Within r²SCAN, interstitial N at the coincident interface between θ-phase CuAl2(001) with Al termination and WC-prototype TaN(0001) with Ta termination (ground-state interstitial site, one solute per 1.08 nm² of interface, 3:15 surface-cell match, rotation angle 15°, TaN under 0.1% and -3.7% in-plane strain) (remark: not checked against measurements; an idealized interface, with no sites tried inside the TaN) is found to have a solute segregation energy from a bulk interstitial position in CuAl2 (negative for binding) of -0.46 eV.